compound, symmetry, system, method, remark, result
SnSi2CGe2, I-4m2, "+1.6% biaxial strain in the (001) plane, other dimensions held", rev-vdW-DF2, doubtful, density of states within about 0.2 eV of the Fermi level 0.296 states/eV per atom
HgAg₃, No. 221, -, r²SCAN, -, density of states within about 0.2 eV of the Fermi level 0.238 states/eV per atom; mean Fermi velocity 14.12 10⁵ m/s
TaNbN₂, No. 187, +3% biaxial strain in the (0001) plane, r²SCAN, -, density of states within about 0.2 eV of the Fermi level 0.195 states/eV per atom; mean Fermi velocity 5.008 10⁵ m/s
InVGe₂, No. 160, -, LDA, -, density of states within about 0.2 eV of the Fermi level 0.503 states/eV per atom; mean Fermi velocity 4.054 10⁵ m/s
TiNbO₄, No. 65, +3% biaxial strain in the (001) plane, PBEsol, -, "density of states within about 0.2 eV of the Fermi level 0.482 states/eV per atom; energy relative to the unstrained cell 22.03 meV/atom; mean in-plane stress, positive in tension 10.64 GPa"
Mn₂GaAl₂Pb, No. 99, on the lattice of Mn2GaAl2Ge, PBE, -, density of states within about 0.2 eV of the Fermi level 0.304 states/eV per atom; spin polarisation near the Fermi level -10.28 %; largest spin moment on one atom 1.963 μB
PtNi₄, No. 166, +2% biaxial strain in the (0001) plane, PW91, -, density of states within about 0.2 eV of the Fermi level 1.676 states/eV per atom; spin polarisation near the Fermi level -77.53 %; largest spin moment on one atom 0.747 μB
fluorite-type SnO2, Fm-3m, -, revPBE, -, density of states within about 0.2 eV of the Fermi level 0.032 states/eV per atom
NbSnSe4, P2/m, -, PBE+D3(BJ), -, density of states within about 0.2 eV of the Fermi level 0.474 states/eV per atom
LuZrPt₄, No. 216, -, rSCAN, -, density of states within about 0.2 eV of the Fermi level 0.638 states/eV per atom
SnMoN₂Br₂, No. 187, -, PBE, doubtful, density of states within about 0.2 eV of the Fermi level 0.188 states/eV per atom; largest spin moment on one atom 0.901 μB
VNbO₄, No. 65, +1% biaxial strain in the (010) plane, PBEsol, -, "density of states within about 0.2 eV of the Fermi level 0.583 states/eV per atom; spin polarisation near the Fermi level 83.74 %; largest spin moment on one atom 1.229 μB; energy relative to the unstrained cell 3.613 meV/atom; mean in-plane stress, positive in tension 5.302 GPa"